WC-type tantalum mononitride, +2.4% [0001] uniaxial strain; PET-OMat-S (machine-learned potential); frequency of the lowest Γ-point optical mode (negative values denote imaginary frequencies): 486.4 cm^-1